Calculated properties

Sr2SeS [P4/mmm] by OFR2 => enthalpy of mixing ΔH_mix from the Fm-3m end members SrS and SrSe 13.66 meV/atom